Simulation summary

CaScGe in P4/nmm by DFT-r2SCAN => volume-normalised absorption cross-section of a small spherical particle in water over 400–700 nm 13 μm²/μm³, volume-normalised absorption cross-section of a small spherical particle in water over 700–1350 nm 3.2 μm²/μm³
AgTeS₂ in Pmn2₁ by r2SCAN+rVV10 => Fermi-level DOS including spin-orbit effects 0.18 per eV per atom
LiUI₄Cl₂ in C2 by r2SCAN+rVV10 => average Bader volume of Li 4.0 Å³, average Bader volume of U 19.4 Å³, average Bader volume of I 49.8 Å³, average Bader volume of Cl 34.0 Å³
NaFeInF₆ in P4₂nm by r2SCAN+U shifted to the HSE06 gap => ordinary index n_o at 589 nm (E ⊥ c) 1.48, RI at 589 nm (along c) 1.50